transition-state theory on rev-vdW-DF2//r2SCAN+rVV10 gives the reaction O-[C4H12NSi]* + MoO2Cl2 → O-MoOCl2(O[C4H12NSi])* at a full inhibitor layer of bis(dimethylamino)dimethylsilane (bound by SiMe2(NMe2)2 + H* → SiC4H12N* + C2H7N; 0.7 per nm²) on methylated a-SiO2 representing SiOCH, with surface densities of 2.8 nm⁻² for Si-CH3 and 1.4 nm⁻² for OH (1.45 nm² slab cell, gas phase at 10 Pa) (remark: not checked against measurements; from a constrained structure, not a true saddle; one patch of a glass that a learned potential made; the product can fall back, so it assumes a further step that takes 1 s; the slab may have a lower form; with estimated vibrations) a log10 of the net rate per site in s⁻¹, ignoring competing reactions (250 °C) of -13.4, a log10 of the net rate per site in s⁻¹, ignoring competing reactions (400 °C) of -11.6 and a log10 of the net rate per site in s⁻¹, ignoring competing reactions (550 °C) of -11.8.
transition-state theory on HSE06-D3(BJ)//r2SCAN+rVV10 gives the reaction O-H* + HfCp2Me2 → O-Hf(C5H5)2Me* + CH4 (HfCp2Me2 = bis(cyclopentadienyl)dimethylhafnium) on amorphous HfO2 with 6.7 OH per nm² (1.19 nm² cell, gas at 10 Pa) (remark: r2SCAN+rVV10 missed its lab check on sticking probabilities; one patch of a glass that a learned potential made) a log10 of the net rate per site in s⁻¹, ignoring competing reactions (150 °C) of -0.2, a log10 of the net rate per site in s⁻¹, ignoring competing reactions (250 °C) of 1.6, a log10 of the net rate per site in s⁻¹, ignoring competing reactions (350 °C) of 1.1 and a log10 of the net rate per site in s⁻¹, ignoring competing reactions (450 °C) of 0.6.
transition-state theory on optB88-vdW//r2SCAN+rVV10 gives the reaction [C5H7O2]* + Hf(NEtMe)4 → NEtMe* + [C5H7O2]Hf(NEtMe)3 (Hf(NEtMe)4 = tetrakis(ethylmethylamido)hafnium) at a full inhibitor layer of acetylacetone (enol) (bound by Hacac + NH2* → C5H7O2* + NH3; 3.4 per nm²), less one molecule per cell, on amorphous Si3N4 with surface densities of 4.3 NH2 and 4.3 NH per nm² (1.16 nm² slab cell, gas phase at 10 Pa) (remark: not checked against measurements; crowded by its periodic images; from a constrained structure, not a true saddle; its edge-sharing tetrahedra may be unusually reactive; one patch of a glass that a learned potential made; the final products' energy is unknown; the slab has a lower form; with estimated vibrations) a log10 of the net rate per site in s⁻¹, ignoring competing reactions (150 °C) of -36.0, a log10 of the net rate per site in s⁻¹, ignoring competing reactions (250 °C) of -30.1 and a log10 of the net rate per site in s⁻¹, ignoring competing reactions (350 °C) of -26.1.
transition-state theory on optB88-vdW//r2SCAN+rVV10 predicts that the reaction Et2S → C2H5S* + C2H5* (Et2S = diethyl sulfide) on bare Ru(0001) (1.01 nm² cell, gas at 10 Pa) (remark: r2SCAN+rVV10 missed its lab check on sticking probabilities; a lower path may exist; with estimated vibrations) has a log10 of the net rate per site in s⁻¹, ignoring competing reactions (150 °C) of 3.1, a log10 of the net rate per site in s⁻¹, ignoring competing reactions (250 °C) of 4.2, a log10 of the net rate per site in s⁻¹, ignoring competing reactions (350 °C) of 3.8 and a log10 of the net rate per site in s⁻¹, ignoring competing reactions (450 °C) of 3.2.
transition-state theory on r2SCAN+rVV10 predicts that the reaction MoF6 → MoF5* + F* at a full inhibitor layer of trimethoxy(propyl)silane (bound by Si(nPr)(OMe)3 → SiC5H13O2* + CH2O* + ½ H2; 2.0 per nm²), less one molecule per cell, on bare W(110) (1.48 nm² cell, gas at 10 Pa) (remark: not checked against measurements; from a constrained structure, not a true saddle; other bonds change too; the reference layer relaxed to a lower form; with estimated vibrations) has a log10 of the net rate per site in s⁻¹, ignoring competing reactions (250 °C) of 4.2, a log10 of the net rate per site in s⁻¹, ignoring competing reactions (400 °C) of 4.1 and a log10 of the net rate per site in s⁻¹, ignoring competing reactions (550 °C) of 4.0.
transition-state theory on optB88-vdW//r2SCAN+rVV10 predicts that the reaction [C2H5O]* + Ru(EtCp)2 → EtCp* + [C2H5O]Ru(EtCp) (Ru(EtCp)2 = bis(ethylcyclopentadienyl)ruthenium) at a full inhibitor layer of ethanol (bound by EtOH → C2H5O* + ½ H2; 4.7 per nm²), less one molecule per cell, on bare copper(111) (1.48 nm² slab cell, gas phase at 10 Pa) (remark: not checked against measurements; a lower path may exist; an inhibitor lifts off the surface, over an unknown barrier; from a constrained structure, not a true saddle; with estimated vibrations) has a log10 of the net rate per site in s⁻¹, ignoring competing reactions (150 °C) of -19.7, a log10 of the net rate per site in s⁻¹, ignoring competing reactions (250 °C) of -15.6 and a log10 of the net rate per site in s⁻¹, ignoring competing reactions (350 °C) of -13.0.
transition-state theory on optB88-vdW//r2SCAN+rVV10 predicts that the reaction C4H4N* + H* → pyrrole at a full inhibitor layer of pyrrole (bound by pyrrole + OH* → C4H4N* + H2O; 2.7 per nm²) on amorphous Al2O3 surface bearing 7.2 OH groups per nm² (1.11 nm² surface unit cell) (remark: r2SCAN+rVV10 missed its lab check on layers' densities and losses; one patch of a glass that a learned potential made; the slab has a lower form) has a log10 of the net rate per site in s⁻¹, ignoring competing reactions (150 °C) of 7.5, a log10 of the net rate per site in s⁻¹, ignoring competing reactions (250 °C) of 8.6, a log10 of the net rate per site in s⁻¹, ignoring competing reactions (350 °C) of 9.3 and a log10 of the net rate per site in s⁻¹, ignoring competing reactions (450 °C) of 9.8.
transition-state theory on r2SCAN+rVV10 predicts that the reaction Hf(MeCp)2Me(OMe) → Hf(MeCp)2Me* + OMe* (Hf(MeCp)2Me(OMe) = methoxo(methyl)bis(methylcyclopentadienyl)hafnium) on bare TiN(100) surface (1.16 nm² slab cell, gas phase at 10 Pa) (remark: this method missed its lab check on sticking probabilities; the product can fall back, so it assumes a further step that takes 1 s; with estimated vibrations) has a log10 of the net rate per site in s⁻¹, ignoring competing reactions (150 °C) of -2.2, a log10 of the net rate per site in s⁻¹, ignoring competing reactions (250 °C) of -5.0, a log10 of the net rate per site in s⁻¹, ignoring competing reactions (350 °C) of -6.9 and a log10 of the net rate per site in s⁻¹, ignoring competing reactions (450 °C) of -8.3.